DFT results

Task: estimate the r2SCAN result for InScCu2S3Te (space group P1) (remark: doubtful: the cell and its end members may not have kept one structure).
Answer: ΔH_mix relative to Cu2In2S3Te (C2) and Cu2Sc2S3Te (C2) 33.58 meV atom⁻¹